Computed values

RPBE run on N interstitial at the Σ9 (221)[1-10] symmetric tilt GB of NiAl (CsCl structure), 1.35 solute atoms per nm² (remark: not checked against measurements; a lower structure may exist) finished: segregation energy from the same sort of site in bulk NiAl (negative if bound) (most stable site) = -1.21 eV